| Formula | Case | Method | Remark | Result |
|---|---|---|---|---|
| ferroelectric orthorhombic (Pca2_1) Hf₀.₅Zr₀.₅O₂(001) sandwiched between RuAl(110) electrodes under short-circuit conditions | 8 cation planes thick, ordered alloy, CsCl-type RuAl strained to fit the film, abrupt single-domain model, polarization counted from cubic fluorite, with 1 O removed for each outermost cation at its top interface, at the top electrode | PBEsol on r2SCAN+rVV10 geometries | the same calculation in r2SCAN+rVV10 missed its lab check; a band edge may be pinned at the Fermi level; includes any change in the interface's bonding | change in the electron barrier on polarization switching (pointing away from the electrode minus toward it) 0.98 eV |
| (111)-oriented polar orthorhombic ZrO₂ (space group Pca2_1) between short-circuited (0001)-oriented ruthenium electrodes | 6 cation planes thick, hcp Ru strained to fit the film, abrupt single-domain model, polarization counted from cubic fluorite, with 1 O removed for each outermost cation at its top interface, at the top electrode | r2SCAN+rVV10 | this method missed its lab check; includes any change in the interface's bonding | change in the electron barrier on polarization switching (pointing away from the electrode minus toward it) 0.22 eV; effective screening length 0.030 Å |
| polar Pca2_1 Hf₀.₅Zr₀.₅O₂(001) slab between the N faces of two NbN(111) electrodes shorted together | film thickness 8 cation planes, ordered cation arrangement, misfit strain taken up by rock-salt NbN, sharp interfaces, no domain walls, P measured from cubic fluorite | LDA on r2SCAN+rVV10 geometries | the same calculation in r2SCAN+rVV10 missed its lab check; an electrode reconstructed; includes any change in the interface's bonding | change in the electron barrier on polarization switching (pointing away from the electrode minus toward it) -1.63 eV |
| wurtzite AlN(0001) film sandwiched between two Pt(111) electrodes under short-circuit boundary conditions | 8 cation planes thick, fcc Pt strained to fit the film, abrupt single-domain model, with 1 N added for each outermost cation at its top interface, at the top electrode | TASK on r2SCAN+rVV10 geometries | the same calculation in r2SCAN+rVV10 missed its lab check; an electrode reconstructed; includes any change in the interface's bonding | change in the electron barrier on polarization switching (pointing away from the electrode minus toward it) 1.88 eV |
| short-circuited CoSi₂(001)/Hf₀.₅Zr₀.₅O₂(001)/CoSi₂(001) capacitor with a ferroelectric Pca2_1 film and Si-terminated electrodes | 8 cation planes thick, ordered alloy, fluorite-type CoSi2 strained to fit the film, abrupt single-domain model, polarization counted from cubic fluorite, with 1/2 O removed for each outermost cation at its top interface, at the top electrode | PBEsol with a finer k-mesh on r2SCAN+rVV10 geometries | the same calculation in r2SCAN+rVV10 missed its lab check; the electrode is strained by up to 5.1%; includes any change in the interface's bonding | change in the electron barrier on polarization switching (pointing away from the electrode minus toward it) 0.37 eV |
| polar Pca2_1 HfO₂(001) slab between the N faces of two ZrN(111) electrodes shorted together | film thickness 8 cation planes, misfit strain taken up by rock-salt ZrN, sharp interfaces, no domain walls, P measured from cubic fluorite | LDA on r2SCAN+rVV10 geometries | the same calculation in r2SCAN+rVV10 missed its lab check; the electrode is strained by up to 6.9%; an electrode reconstructed; includes any change in the interface's bonding | change in the electron barrier on polarization switching (pointing away from the electrode minus toward it) -1.41 eV |
| a shorted capacitor of wurtzite Al0.67Sc0.33N (0001) between W(110) electrodes | 8 cation planes thick, ordered alloy with zigzag chains of the rarer cation, bcc W strained to fit the film, abrupt single-domain model, with 1 N added for each outermost cation at its top interface, at the bottom electrode | TASK on r2SCAN+rVV10 geometries | the same calculation in r2SCAN+rVV10 missed its lab check; an electrode reconstructed; includes any change in the interface's bonding | change in the electron barrier on polarization switching (pointing away from the electrode minus toward it) -0.36 eV |
| a shorted capacitor of polar (Pca21) Hf0.5Zr0.5O2 (111) between Pt(111) electrodes | 6 cation planes thick, ordered alloy, fcc Pt strained to fit the film, abrupt single-domain model, polarization counted from cubic fluorite, with Ta in place of all the outermost cations and 1/2 O added for each outermost cation at its top interface, at the bottom electrode | TASK on r2SCAN+rVV10 geometries | the same calculation in r2SCAN+rVV10 missed its lab check; an electrode reconstructed; includes any change in the interface's bonding | change in the electron barrier on polarization switching (pointing away from the electrode minus toward it) -0.07 eV |